Simulation summary

compound  case  theory  remark  energy of the final state relative to the neutral dangling bond alone and H2 in the gas [eV]  reaction energy from separated reactants to separated products [eV]
Si3≡C• dangling bond near the SiO2/4H-SiC polar-face interfaces, model 2  0.8 Å into the 4H-SiC from interface 2, the C face, (000-1), of 4H-SiC against SiO2, total charge 0, reaction: C• + H2 → C-H + H  RPBE  one path at one site in one model; the same calculation in HSE06 missed its lab check  1.27  0.39